Simulation summary

When Co2Pt3Cu3 (R3m) is calculated with GGA-PBEsol, the ΔEf is 0.09 eV/atom.
We ran r2SCAN+SOC on a Cd-on-Au substitution (Cd_{Au}) in BaAuZn2Ge (I4mm, no. 107) (1 in 5) and found that its density of states N(E) averaged over approximately EF ± 0.4 eV is 0.358 states/eV per atom.
We ran r²SCAN on a Co-on-Zn substitution (Co_{Zn}) (5-fold site) in Ba2MgZn3Ga4 (C222, no. 21) (1 in 9) and found that its substitution energy is 1.09 eV.
We ran r²SCAN on the neutral Ba vacancy (V_{Ba}) (site 1 of 2) in BaMoO3 (P63/mmc, no. 194) (40-atom cell) and found that its mean outward displacement of first-shell atoms from the defect site is 0.038 Å and its greatest distance moved by any host atom is 0.093 Å.
When a Mn-on-Fe substitution (Mn_{Fe}) in CuAl2-type FeGe2 (1 in 8) is calculated with PBEsol+DMFT, the largest persistent d-electron local moment in the paramagnet is 1.611 μ_B and the maximum short-time (τ = 0) d-shell moment is 2.409 μ_B.
When Lu substituting for Y (14-fold site) in Y6NiIn2 (P-62m) (1 in 18) is calculated with r2SCAN+SOC, the substitution energy is -0.03 eV.
We ran GGA-PBEsol on the (010) double perovskite Sr2InNbO6 surface (P21/c, no. 14) (5.8 Å film) and found that its EA is 2.09 eV.
We ran mBEEF on the neutral Se vacancy (V_{Se}) (site 1 of 2) in a sheet of Mo2SSe2Te (36-atom cell) (remark: doubtful) and found that its valence band maximum below the vacuum level is 4.98 eV.